Calculated properties

Q: What does r2SCAN+rVV10 give for the magnesium zinc beryllium sulfide MgZnBeS3 (Cc)?
A: The mean atomic volume is 18 Å³/atom.

Task: estimate the r2SCAN result for the V-Mn-Al compound V11Mn8Al5 (P4/mmm).
Answer: elastic shear modulus 80 GPa and elastic modulus 193 GPa

Q: What does r2SCAN give for the Ti-Mo-Sn compound TiMo3Sn2 (P4/mbm)?
A: The ρ is 8.38 g cm⁻³, the ΔE vs. competing phases is 150 meV per atom, the atomisation energy per atom is 4.66 eV/atom and the total density of states (TDOS) at E_F is 0.61 per eV per atom.

Task: estimate the r2SCAN result for Nd2EuVSe6 (P-3m1) (remark: 4f moments left out; the magnetic order is undecided).
Answer: maximum local moment m_max 6.85 μ_B, J_s 0.40 T, Fermi-level spin polarization magnitude 79 % and lowest energy among non-FM spin configurations, referenced to FM 0.0 meV per magnetic atom

Task: estimate the G₀W₀@r2SCAN result for magnesium metaborate (C2/c).
Answer: calculated smallest vertical QP gap minus fundamental QP gap (G₀W₀ without e–h interaction) 0.25 eV

Q: What does r2SCAN give for the europium yttrium selenide Eu2Y2Se5 (C2/c)?
A: The ρ is 5.50 g cm⁻³, the ΔE vs. competing phases is 17 meV per atom, the atomisation energy per atom is 5.06 eV/atom and the total density of states (TDOS) at E_F is 0.16 per eV per atom.

Q: What does r2SCAN+rVV10 give for the iron scandium tantalum sulfide FeSc2TaS6 (F222)?
A: The formation energy is -1.5 eV/atom.

Q: What does r2SCAN give for the Zr-Co-Rh compound ZrCoRh2 (Cmcm)?
A: The formation energy is -0.5 eV/atom.

Task: estimate the r2SCAN result for the scandium osmium oxide ScOsO4 (P21212).
Answer: maximum local moment m_max 1.15 μ_B, J_s 0.00 T and lowest energy among non-FM spin configurations, referenced to FM -255 meV per magnetic atom

Q: What does r2SCAN+rVV10 give for the niobium vanadium sulfide Nb2VS4 (Pmmn)?
A: The mean atomic volume is 17 Å³/atom.

Q: What does r2SCAN+rVV10 give for the titanium vanadium chloride TiVCl4 (P2/c)?
A: The mean atomic volume is 21 Å³/atom.

Task: estimate the r2SCAN result for the copper hafnium fluoride CuHfF2 (P2/c).
Answer: mean atomic volume 13 Å³/atom

Q: What does r2SCAN give for SrCaHf2O6 (Pmc21)?
A: The elastic shear modulus is 98 GPa and the elastic modulus is 246 GPa.

Q: What does r2SCANh give for the vanadium oxide V3O4 (I41/amd)?
A: The calculated VBM–CBM gap is 1.2 eV.

Task: estimate the r2SCAN result for the Sr-W compound SrW3 (P21/m).
Answer: magnetic moment 0.0 μB per atom

Q: What does r2SCAN give for CsTlO2 (Fdd2)?
A: The formation energy is -1.1 eV/atom.

Task: estimate the r2SCAN result for the Ti-Mo-Ga compound Ti2MoGa (Fm-3m).
Answer: ρ 6.97 g cm⁻³, ΔE vs. competing phases 44 meV per atom, atomisation energy per atom 4.84 eV/atom and total density of states (TDOS) at E_F 0.65 per eV per atom

Task: estimate the HSE06 result for the titanium niobium sulfide TiNb2S4 (Pmma).
Answer: calculated VBM–CBM gap 0.7 eV

Q: What does r2SCAN+rVV10 give for the yttrium ruthenium phosphide YRu3P4 (P21/c) (NM calculation)?
A: The mean atomic volume is 15 Å³/atom.

Q: What does r2SCAN+rVV10 give for the titanium ruthenium oxide TiRu2O7 (P21/c)?
A: The calculated VBM–CBM gap is 0.2 eV.

Task: estimate the r2SCAN result for the titanium manganese germanide TiMnGe (P-62m).
Answer: ρ 6.37 g cm⁻³, ΔE vs. competing phases -100 meV per atom, atomisation energy per atom 4.51 eV/atom and total density of states (TDOS) at E_F 0.36 per eV per atom

Task: estimate the r2SCAN+U result for CuMgV2O6 (P-1).
Answer: mean atomic volume 11 Å³/atom

Task: estimate the r2SCAN+U result for the titanium niobium oxide TiNb2O4 (Amm2).
Answer: mean atomic volume 12 Å³/atom

Q: What does r2SCAN+rVV10 give for the (010) surface of HgCdO2 (C2/m)?
A: The surface energy γ is 1.0 J/m2.

Q: What does r2SCAN give for the lithium silver fluoride LiAgF4 (C2/m)?
A: The ρ is 4.31 g cm⁻³, the ΔE vs. competing phases is 10 meV per atom and the atomisation energy per atom is 3.19 eV/atom.

Task: estimate the derived from r2SCAN and from the RPA on the volume (on r2SCAN's orbitals) result for the silver indium iodide Ag2InI5 (C2).
Answer: decrease in size with the random phase approximation 5.9 %

Q: What does r2SCAN+rVV10 give for aluminium telluride (C2/m)?
A: The mean atomic volume is 33 Å³/atom.

Q: What does r2SCAN give for Zr2CuSi (P21/c)?
A: The mean atomic volume is 18 Å³/atom.

Q: What does r2SCAN+U give for Co2FeOsO6 (R3)?
A: The maximum local moment m_max is 3.86 μ_B and the J_s is 0.22 T.

Q: What does r2SCAN+U give for the yttrium manganese oxide Y2Mn2O5 (P-4m2)?
A: The formation energy is -2.9 eV/atom.

Q: What does r2SCAN give for tristrontium silicate (P4/ncc)?
A: The magnetic moment is 0.0 μB per atom.

Q: What does HSE06, on r2SCAN+rVV10's cells give for Zn3SeS2 (P31)?
A: The HSE06 bandgap shift for an in-plane strain of +1% is -129 meV.